First-principles data

formula; symmetry; case; method; remark; vacuum work function [eV]; expt.
Zr2Sn2S4Te3Se; -; freestanding sheet; PBE; -; 5.46; -
C49 TiSi2(001) slab; Cmcm; 5.3 Å film; PBEsol; -; 4.50; TiSi2 (Fddd): work function = 4 eV
NbWSe4; C2/m; sheet, 1 layer; LDA; -; 5.66; -
Au-Ga compound AuGa; Pnma; (001) surface, 9.7 Å film; optB88-vdW; -; 4.54; -
TiMoC (titanium molybdenum carbide); P3m1; (11-20) surface, 7.5 Å film; PBE; -; 3.03; -
nisbite (NiSb2); -; (100) surface, 5.2 Å film; LDA; -; 4.63; -
CaB6 (calcium boride); Pm-3m; (110) surface, 5.9 Å film; PBE; doubtful; 5.05; CaB6 (Pm-3m): work function = 2.86 eV (thermionic emitter)
PdNiGeSi(010) slab; Pmc21; 17.7 Å film; LDA; -; 4.63; -
Au-Cu compound Au2Cu; P-3m1; (0001) surface, 6.6 Å film; PBE; -; 4.82; -
RuIr2Si6 (ruthenium iridium silicide); I4/mmm; (100) surface, 7.9 Å film; rVV10; -; 5.00; -
L12 MnNi3(111) slab; -; 4.1 Å film; PBE; -; 4.71; -
Ti2CS MAX phase(11-20) slab; -; 7.9 Å film; PBEsol; -; 3.80; -